calcite-type ScBO3 [R-3c], temperature: 300, grain: 20
functional: r2SCAN meta-GGA
lattice thermal conductivity in its best direction at 300 K by the Boltzmann equation in r2SCAN: 18.32 W/(m K)
mean lattice thermal conductivity with one isotope of each element at 300 K by the Boltzmann equation in r2SCAN: 18.12 W/(m K)
share of the heat-carrying phonons' scattering that is by four-phonon collisions at 300 K by the Boltzmann equation in r2SCAN: 5 %
free path beyond which half of the heat is carried at 300 K by the Boltzmann equation in r2SCAN: 32.8 nm

orthorhombic InSBr [Pmmn]
functional: r²SCAN+rVV10
calculated Kane energy of the transition across the least direct gap: 0.00 eV